DFT results

rev-vdW-DF2//r²SCAN+rVV10 run on pristine TiN(100), reaction NiCp2 → Ni(C5H5)* + C5H5* (NiCp2 = bis(cyclopentadienyl)nickel) at a full inhibitor layer of butanethiol (bound by BuSH → C4H9S* + ½ H2; 5.6 per nm²), 1.78 nm² cell (remark: not checked against measurements; from a constrained structure, not a true saddle; the inhibitors move aside, over an unknown barrier; the reference layer relaxed to a lower form) finished: ΔE‡ relative to the separated reactants = 6.36 eV, activation energy from the adsorbed state = 6.71 eV, ETS(inhibited) − ETS(uninhibited), each at its best site = 7.87 eV